Calculated properties

polar orthorhombic (Pca21) ZrO2 with Y on 6.25% of the cation sites and V on 6.25% of the cation sites, stress-free, one quasi-random Zr28Y2V2O64 cell, single domain, axis 1 the long one and 3 along the polarization as counted from fluorite | LDA (remark: not checked against measurements) | piezoelectric constant e31 -1.36 C/m² | piezoelectric constant e32 -2.20 C/m² | piezoelectric constant e15 0.26 C/m² | piezoelectric constant e24 0.91 C/m²
Zn0.67Mg0.33O (wurtzite), Sc content 12.5% of cation sites, compensating cation vacancies 6.25% of cation sites, σ = 0, monodomain, single SQS configuration, Zn23Mg16Sc6O48 | LDA (remark: not checked against measurements) | piezoelectric constant e31 -0.44 C/m² | piezoelectric constant e15 -0.33 C/m² | piezoelectric constant e31,f of a clamped film -4.22 C/m²